{"compound": "baddeleyite-type HfO2", "system": "Ag_Hf defect, charge -2, spin 1/2, about C1 symmetry, nucleus: Ag with 4 O at 2.06 to 2.23 Å, part of the defect and with the most spin", "method": "PBEsol on HSE06 geometries", "remark": "transition-metal guests' couplings missed their lab check; the orbital term is left out, and may be large", "isotropic hyperfine coupling constant of ¹⁰⁷Ag [MHz]": 62.9, "¹⁰⁷Ag dipolar hyperfine coupling T (A∥ = a_iso + 2T) [MHz]": 30.5}